Calculated properties

[HISS] IGZO (P2/m), iridium replacing gallium (IrGa), cation-ordered cell, M = 0 μB at charge +2, M = 1 μB at charge +1 (remark: this method missed its lab check): (+/2+) double donor level above the valence band = 1.69 eV, (+/2+) double donor level below the conduction band = 2.35 eV
[DD-r2SCAN] monoclinic hafnium oxide (P2₁/c), titanium–hydrogen complex (Ti_Hf–Hᵢ), ground-state structure at each charge state q (remark: the pair may not be bound; not checked against measurements): (2-/0) transition level above the valence band = 4.87 eV, pressure derivative of the (0/-2) level position above the valence-band maximum = 20 meV/GPa, pressure coefficient of E_C − ε(0/-2) = -12 meV/GPa
[rev-vdW-DF2] freestanding 1T-PtSe₂ monolayer with one In adatom (remark: such values missed their lab check): (0/+) donor level above the valence band = 0.89 eV, (0/+) donor level below the conduction band = 0.41 eV, CTL (+1/0) w.r.t. vacuum = -4.97 eV, (-/0) acceptor level above the valence band = 1.62 eV, (-/0) acceptor level below the conduction band = -0.32 eV, CTL (0/-1) w.r.t. vacuum = -4.24 eV
[DD-r2SCAN] wurtzite aluminum nitride (P6₃mc), titanium–hydrogen complex (Ti_Al–Hᵢ), ground-state structure at each charge state q (remark: the pair may not be bound; not checked against measurements): (0/2+) transition level above the valence band = 2.73 eV, pressure derivative of the (+2/0) level position above the valence-band maximum = -1 meV/GPa, pressure coefficient of E_C − ε(+2/0) = 45 meV/GPa
[r2SCAN with HSE06 band edges + a hydrogenic model with r2SCAN's band mass] corundum-type gallium oxide, tantalum interstitial defect (Taᵢ) (remark: a lower state may be missing; spin-orbit coupling matters here, and is left out; less sure for a partly filled d or f shell; the host's gap may be too narrow): (+/2+) double donor level above the valence band = 4.57 eV, (+/2+) double donor level below the conduction band = 0.07 eV, (0/+) donor level above the valence band = 4.62 eV, (0/+) donor level below the conduction band = 0.02 eV
[r2SCAN with HSE06 band edges] anatase (titanium dioxide), bromine replacing oxygen (BrO) (remark: an unsure finite-size correction; the host's gap is unsure; this method missed its lab check): (5+/7+) transition level above the valence band = 0.89 eV, (5+/7+) transition level below the conduction band = 2.74 eV
[r2SCAN with HSE06 band edges] zirconia (Pca2₁), potassium replacing zirconium (KZr) (remark: the host's gap may be too narrow; the carriers probably lie mostly on the host's atoms): (-/0) acceptor level above the valence band = 1.12 eV, (-/0) acceptor level below the conduction band = 4.38 eV
[DD-RSH-CAM] cubic diamond (carbon), substitutional cadmium (CdC): (0/+) donor level above the valence band = 1.85 eV, (0/+) donor level below the conduction band = 3.71 eV, (-/0) acceptor level above the valence band = 2.71 eV, (-/0) acceptor level below the conduction band = 2.84 eV
[r2SCAN with HSE06 band edges] zeta-niobium pentoxide, gadolinium replacing niobium (GdNb) (remark: the host's gap is unsure; the carriers probably lie mostly on the host's atoms; 4f levels left out): (2-/0) transition level above the valence band = 1.13 eV, (2-/0) transition level below the conduction band = 2.93 eV
[HSE06 hybrid DFT] interstitial O in amorphous In-Ga oxide (In:Ga = 1:1), at a site where it rests at charge 0 as a peroxide ion, with O bonded to In at 2.24 Å, In at 2.39 Å, In at 2.63 Å, and O bonded to In at 2.13 Å, In at 2.17 Å, Ga at 2.34 Å (remark: a learned potential made the glass; not checked against measurements, and a related check on crystals missed; one site in one model): (2-/0) transition level above the valence band = 1.46 eV
[r2SCAN meta-GGA] an extra Zn atom in amorphous silicon oxycarbide with 9% C and no H, mean over cells' lowest sites (remark: not checked against measurements; the glass is a bond-switching model): (0/2+) transition level above the valence band = 1.68 eV
[HSE06 hybrid DFT] bromellite (beryllium oxide), nitrogen replacing oxygen (NO) (remark: the host's gap may be too narrow; not checked against measurements): (-/0) acceptor level above the valence band = 2.68 eV, (-/0) acceptor level below the conduction band = 6.88 eV